Computed values

Compound  Space group  Case  Theory  Remark  Result
Cu2HgSnSSe3  Cm  -  HSE06 hybrid DFT  -  heat of formation -0.40 eV/atom
BaMg3O4  Pm-3m  -  MACE-MPA-0 (machine-learned potential)  -  incompressibility 97 GPa
Hf2ZrPtSe7Te  No. 6  -  rVV10  -  average DOS within approximately ±0.4 eV of the Fermi level 0.182 states/eV per atom; Hf2Zr2Se7Te–Hf2Pt2Se7Te mixing energy (Pm endmembers as reference) 21.16 meV/atom
Na2HgSiS4  No. 121  -  HISS  -  volume per atom 24.0 Å³ per atom
wurtzite cadmium sulfide  -  +1.5% shear deformation between [0001] and [1-100]  PET-OMat-S+D3(BJ) (machine-learned potential)  -  E_strained − E_unstrained 0.224 meV/atom; shearing stress 0.203 GPa
SrCu2Te2  No. 139  -  DFT (PBEsol)  -  volume per atom 23.5 Å³ per atom
Cu2YBiO6  No. 146  -  r2SCAN meta-GGA  doubtful  hole eff. mass (directional harmonic avg.) 0.828 m_0; maximum site-projected spin moment 0.758 μB
PtZn2Ga  No. 194  -  BEEF-vdW  -  heat of formation -0.37 eV/atom
ordered SnS0.25Te0.75  No. 166  +2% uniaxial strain parallel to [11-20]  r2SCAN+SOC  -  E_strained − E_unstrained 1.939 meV/atom; longitudinal stress in uniaxial tension (+) or compression (−) 1.017 GPa
SrNa6F8  No. 148  -  DFT (PBEsol)  -  Voigt–Reuss–Hill shear modulus 12.15 GPa; polycrystalline Young's modulus (Hill) 33.38 GPa; C11 75.31 GPa; C12 40.11 GPa; C13 27.88 GPa
ordered InTe0.25Se0.5S0.25  No. 6  -  HSE06+D3(BJ)  -  volume per atom 29.0 Å³ per atom
LiTiRhSn  F-43m  -  DFT (PBEsol)  -  incompressibility 142 GPa